Simulation summary

r²SCAN+rVV10 run on GaAsS4 [P21/c, no. 14] finished: electron mass (along b) = 0.93 m_e, electron mass (at 12° from a) = 1.1 m_e, electron mass (at 12° from the normal to the ab plane) = 1.3 m_e
r²SCAN run on Cu(AsF6)F [Imma] finished: electron mass (along a) = 4.2 m_e, electron mass (along b) = 17 m_e
r²SCAN run on Dy3BeCrS7 [P63, no. 173] finished: electron mass (in the ab plane) = 9.2 m_e, electron mass (along c) = 1.4 m_e
r²SCAN run on Nb3O7F [Pnma, no. 62] finished: electron mass (along c) = 0.40 m_e, electron mass (along b) = 1.2 m_e, electron mass (along a) = 7.0 m_e
r²SCAN run on NaSrCuS2 [P2/c, no. 13] finished: electron mass (at 10° from [101]) = 0.33 m_e, electron mass (along b) = 0.40 m_e, electron mass (at 4° from [10−1]) = 1.3 m_e
r²SCAN+rVV10 run on Tl2TeAt4 [I4/mmm, no. 139] finished: electron mass (in the ab plane) = 0.21 m_e, electron mass (along c) = 3.1 m_e
r²SCAN+rVV10 run on C5H14AsNO4 [P21, no. 4] finished: electron mass (along b) = 0.80 m_e, electron mass (at 16° from a) = 1.1 m_e, electron mass (at 16° from the normal to the ab plane) = 2.8 m_e
r²SCAN+U run on ZnNiP2O7 [P-1, no. 2] finished: electron mass (at 13° from the normal to the ab plane) = 33 m_e
r²SCAN run on Sr3BiO3Cl3 [Pnma] finished: electron mass (along a) = 2.8 m_e, electron mass (along b) = 18 m_e, electron mass (along c) = 45 m_e
r²SCAN+rVV10 run on CsRbPb2As2 [P3m1, no. 156] finished: electron mass (in the ab plane) = 0.26 m_e, electron mass (along c) = 0.65 m_e
r²SCAN+rVV10 run on Nb3TeCl7 [P-3m1, no. 164] finished: electron mass (in the ab plane) = 4.9 m_e, electron mass (along c) = 11 m_e
r²SCAN run on Pb6O(BO3)3F [Pbcm, no. 57] finished: electron mass (along b) = 0.61 m_e, electron mass (along c) = 0.62 m_e, electron mass (along a) = 0.64 m_e
r²SCAN+U run on KMoP2O7 [P21/c, no. 14] finished: electron mass (along b) = 21 m_e, electron mass (at 3° from the normal to the bc plane) = 21 m_e, electron mass (at 3° from c) = 39 m_e
r²SCAN+rVV10 run on Zn2(TeO3)Br2 [Pccn, no. 56] finished: electron mass (along b) = 3.7 m_e, electron mass (along c) = 5.4 m_e, electron mass (along a) = 7.9 m_e
r²SCAN run on RbNaNiP2 [Cmcm] finished: electron mass (along a) = 0.89 m_e, electron mass (along c) = 1.4 m_e, electron mass (along b) = 2.0 m_e
r²SCAN run on Li4PbO4 [Cmcm, no. 63] finished: electron mass (along a) = 0.50 m_e, electron mass (along c) = 0.50 m_e, electron mass (along b) = 0.63 m_e